In₈P₃As₅ (space group Pm, No. 6) (Pm atomic arrangement with 54% mixed pairs) was studied in HSE06 (remark: doubtful: it includes the strain energy of another functional's geometry), where its relative energy taking the Pm atomic ordering with 46% unlike-species pairs as zero equals -0.603 meV per atom. Within rigid-ion Morse (force field), Mg₃Zn₅O₈ (space group Pm, No. 6) (Pm atomic arrangement with 54% mixed pairs) is found to have a relative energy taking the Pm atomic ordering with 46% unlike-species pairs as zero of -0.652 meV per atom. Within Stillinger-Weber (force field), Cd₄S₂TeSe (space group Pmm2, No. 25) (Pm atomic arrangement with 62% mixed pairs) is found to have a relative energy taking the Pm atomic ordering with 46% unlike-species pairs as zero of 2.174 meV per atom. Cd8Se3Te5 (space group Pm) (Pm order with 54% unlike pairs) was studied in r²SCAN, where its relative energy taking the Pm atomic ordering with 46% unlike-species pairs as zero equals -2.308 meV per atom. Mg4SSeTe2 (space group Pm) (Pm order with 62% unlike pairs) was studied in r2SCAN+D4 (remark: doubtful: it includes the strain energy of another functional's geometry), where its relative energy taking the Pm atomic ordering with 46% unlike-species pairs as zero equals -22.29 meV per atom.